Simulation summary

With DFT-r2SCAN, we obtain for an O atom (neighbours Ga at 1.84 Å (which has 4 O), Ga at 1.88 Å (3 O), In at 2.16 Å (5 O); 2.53 Å from the defect) at an O vacancy holding one H (charge 0; as H on metal; the missing O was bonded to 2 In and 1 Ga; nearest metals Ga at 1.8 Å, In at 2.2 Å, In at 2.4 Å, Ga at 3.3 Å and Zn at 3.3 Å) in low-density amorphous InGaZnO4 (4.75 g/cm³) (remark: not checked against measurements; a learned potential made the glass; it may ionize in a larger cell; this form is never the stable one in HSE06) an isotropic ¹⁷O hyperfine coupling of -181 MHz, a principal ¹⁷O hyperfine value (smallest in size) of -171 MHz, a principal ¹⁷O hyperfine value (middle in size) of -173 MHz and a principal ¹⁷O hyperfine value (largest in size) of -200 MHz.

Calculations on an O atom (neighbours Ga at 1.91 Å (which has 4 O), Zn at 1.93 Å (3 O), Zn at 2.17 Å (4 O), In at 2.58 Å (6 O); 2.42 Å from the defect) at interstitial H (charge 0; as H on metal; nearest metals Zn at 1.8 Å, Zn at 1.8 Å, Ga at 2.5 Å, Zn at 2.9 Å and Zn at 3.0 Å) in amorphous phase of In-Ga-Zn-O with 1:1:2 cation stoichiometry with DFT-r2SCAN (remark: a learned potential made the glass; the structure isn't a minimum in HSE06; this form is never the stable one in HSE06) yield an isotropic ¹⁷O hyperfine coupling of -33.9 MHz, a principal ¹⁷O hyperfine value (smallest in size) of -15.4 MHz, a principal ¹⁷O hyperfine value (middle in size) of -15.6 MHz and a principal ¹⁷O hyperfine value (largest in size) of -70.8 MHz.

Calculations on an O atom (neighbours Ga at 2.03 Å (which has 5 O), Ga at 2.07 Å (4 O), In at 2.13 Å (5 O), In at 2.24 Å (4 O); 2.48 Å from the defect) at an O vacancy holding one H (charge 0; as H on metal; the missing O was bonded to 3 In and 1 Ga; nearest metals Ga at 1.8 Å, In at 2.2 Å, In at 2.4 Å, In at 2.8 Å and Ga at 3.0 Å) in amorphous In-Ga-O with In:Ga = 1:2 with HSE06 on r2SCAN geometries (remark: not checked against measurements; a learned potential made the glass; this form is never the stable one in HSE06) yield an isotropic ¹⁷O hyperfine coupling of -52.6 MHz, a principal ¹⁷O hyperfine value (smallest in size) of -43.0 MHz, a principal ¹⁷O hyperfine value (middle in size) of -43.1 MHz and a principal ¹⁷O hyperfine value (largest in size) of -71.6 MHz.

Calculations on an O atom (neighbours Zn at 2.02 Å (which has 4 O), Zn at 2.03 Å (4 O), Zn at 2.10 Å (4 O), Zn at 2.14 Å (4 O), Zn at 2.29 Å (5 O); H at 2.13 Å; 2.13 Å from the defect) at interstitial H (charge 0; as H on metal; nearest metals Zn at 1.7 Å, Zn at 2.0 Å, Zn at 2.0 Å, Zn at 2.7 Å and Zn at 3.1 Å) in amorphous In-Zn-O with In:Zn = 1:3 with LAK on r2SCAN geometries (remark: a learned potential made the glass; the structure isn't a minimum in HSE06; this form is never the stable one in HSE06) yield an isotropic ¹⁷O hyperfine coupling of -50.0 MHz, a principal ¹⁷O hyperfine value (smallest in size) of -21.0 MHz, a principal ¹⁷O hyperfine value (middle in size) of -21.0 MHz and a principal ¹⁷O hyperfine value (largest in size) of -107 MHz.

With DFT-r2SCAN, we obtain for an O atom (neighbours Ga at 1.85 Å (which has 3 O), In at 2.26 Å (6 O), In at 2.35 Å (6 O), In at 2.51 Å (7 O); 3.23 Å from the defect) at an O vacancy (charge +1; the missing O was bonded to 3 In and 1 Ga; nearest metals In at 1.9 Å, Ga at 2.0 Å, In at 2.7 Å, In at 2.7 Å and In at 3.6 Å) in amorphous phase of In-Ga-Zn-O with 3:1:1 cation stoichiometry (remark: not checked against measurements; a learned potential made the glass; this form is never the stable one in HSE06) an isotropic ¹⁷O hyperfine coupling of -24.4 MHz, a principal ¹⁷O hyperfine value (smallest in size) of -15.9 MHz, a principal ¹⁷O hyperfine value (middle in size) of -16.2 MHz and a principal ¹⁷O hyperfine value (largest in size) of -40.9 MHz.

With HSE06 on r2SCAN geometries, we obtain for an O atom (neighbours Ga at 1.84 Å (which has 3 O), Ga at 1.88 Å (4 O), In at 2.20 Å (5 O); 2.05 Å from the defect) at an O vacancy (charge +1; the missing O was bonded to 1 In and 2 Ga; nearest metals Ga at 1.5 Å, Ga at 2.0 Å, In at 2.5 Å, Ga at 3.3 Å and Ga at 3.6 Å) in amorphous In-Ga-O with In:Ga = 1:5 (remark: not checked against measurements; a learned potential made the glass; this form is never the stable one in HSE06) an isotropic ¹⁷O hyperfine coupling of -59.1 MHz, a principal ¹⁷O hyperfine value (smallest in size) of -43.7 MHz, a principal ¹⁷O hyperfine value (middle in size) of -44.7 MHz and a principal ¹⁷O hyperfine value (largest in size) of -88.9 MHz.

Calculations on an O atom (neighbours Ga at 1.86 Å (which has 3 O), In at 2.05 Å (6 O), In at 2.26 Å (6 O); 3.06 Å from the defect) at an O vacancy holding two H (charge +1; as H2; the missing O was bonded to 2 In, 1 Ga and 1 Zn; nearest metals Ga at 2.0 Å, Zn at 2.6 Å, In at 2.8 Å, In at 3.1 Å and In at 3.6 Å) in amorphous In-Ga-Zn oxide (In:Ga:Zn = 3:2:1) with LAK on r2SCAN geometries (remark: not checked against measurements; a learned potential made the glass; it may ionize in a larger cell; this form is never the stable one in HSE06) yield an isotropic ¹⁷O hyperfine coupling of -74.2 MHz, a principal ¹⁷O hyperfine value (smallest in size) of -64.0 MHz, a principal ¹⁷O hyperfine value (middle in size) of -64.8 MHz and a principal ¹⁷O hyperfine value (largest in size) of -93.7 MHz.

Calculations on an O atom (neighbours Ga at 1.83 Å (which has 4 O), Ga at 1.89 Å (3 O), Ga at 1.94 Å (5 O); 2.97 Å from the defect) at an O vacancy (charge +1; the missing O was bonded to 3 Ga; nearest metals Ga at 1.8 Å, Ga at 1.9 Å, Ga at 2.5 Å, Zn at 3.1 Å and Ga at 3.4 Å) in amorphous Ga-Zn oxide (Ga:Zn = 5:1) with DFT-r2SCAN (remark: not checked against measurements; a learned potential made the glass; this form is never the stable one in HSE06) yield an isotropic ¹⁷O hyperfine coupling of -68.0 MHz, a principal ¹⁷O hyperfine value (smallest in size) of -57.6 MHz, a principal ¹⁷O hyperfine value (middle in size) of -58.2 MHz and a principal ¹⁷O hyperfine value (largest in size) of -88.2 MHz.

With HSE06 on r2SCAN geometries, we obtain for an O atom (neighbours Ga at 1.82 Å (which has 3 O), Zn at 1.89 Å (4 O), Zn at 1.91 Å (4 O); 2.72 Å from the defect) at an O vacancy (charge +1; the missing O was bonded to 1 Ga and 3 Zn; nearest metals Ga at 1.8 Å, Zn at 1.9 Å, Zn at 2.3 Å, Zn at 2.7 Å and Zn at 3.0 Å) in amorphous phase of In-Ga-Zn-O with 1:3:6 cation stoichiometry (remark: not checked against measurements; a learned potential made the glass; this form is never the stable one in HSE06) an isotropic ¹⁷O hyperfine coupling of -43.7 MHz, a principal ¹⁷O hyperfine value (smallest in size) of -30.6 MHz, a principal ¹⁷O hyperfine value (middle in size) of -31.0 MHz and a principal ¹⁷O hyperfine value (largest in size) of -69.5 MHz.

With LAK on r2SCAN geometries, we obtain for an O atom (neighbours Zn at 1.93 Å (which has 4 O), Zn at 1.96 Å (4 O), In at 2.06 Å (5 O), Zn at 2.23 Å (4 O); 2.31 Å from the defect) at interstitial H (charge 0; as H on metal; nearest metals Zn at 1.7 Å, Zn at 1.9 Å, Zn at 2.5 Å, Zn at 3.1 Å and Zn at 3.1 Å) in amorphous In-Zn oxide (In:Zn = 1:1) (remark: a learned potential made the glass; the structure isn't a minimum in HSE06; this form is never the stable one in HSE06) an isotropic ¹⁷O hyperfine coupling of -51.7 MHz, a principal ¹⁷O hyperfine value (smallest in size) of -37.4 MHz, a principal ¹⁷O hyperfine value (middle in size) of -37.6 MHz and a principal ¹⁷O hyperfine value (largest in size) of -80.0 MHz.

With LAK on r2SCAN geometries, we obtain for an O atom (neighbours Ga at 1.87 Å (which has 5 O), Ga at 1.89 Å (5 O), Ga at 1.93 Å (3 O); 2.9 Å from the defect) at an O vacancy (charge +1; the missing O was bonded to 3 Ga; nearest metals Ga at 1.6 Å, Ga at 2.8 Å, Ga at 2.9 Å, Ga at 3.2 Å and Ga at 3.3 Å) in amorphous Ga2O3 (remark: not checked against measurements; a learned potential made the glass; this form is never the stable one in HSE06) an isotropic ¹⁷O hyperfine coupling of -39.7 MHz, a principal ¹⁷O hyperfine value (smallest in size) of -29.3 MHz, a principal ¹⁷O hyperfine value (middle in size) of -29.7 MHz and a principal ¹⁷O hyperfine value (largest in size) of -60.2 MHz.

With DFT-r2SCAN, we obtain for an O atom (neighbours Zn at 1.88 Å (which has 2 O), Zn at 2.01 Å (3 O), Ga at 2.05 Å (5 O), Zn at 2.23 Å (4 O); 2.55 Å from the defect) at an O vacancy holding one H (charge 0; as H on metal; the missing O was bonded to 4 Zn; nearest metals Zn at 1.8 Å, Zn at 1.8 Å, Zn at 2.2 Å, Zn at 2.7 Å and Zn at 3.3 Å) in amorphous Ga-Zn oxide (Ga:Zn = 1:5) (remark: not checked against measurements; a learned potential made the glass; it may ionize in a larger cell; this form is never the stable one in HSE06) an isotropic ¹⁷O hyperfine coupling of -57.1 MHz, a principal ¹⁷O hyperfine value (smallest in size) of -45.6 MHz, a principal ¹⁷O hyperfine value (middle in size) of -45.8 MHz and a principal ¹⁷O hyperfine value (largest in size) of -79.9 MHz.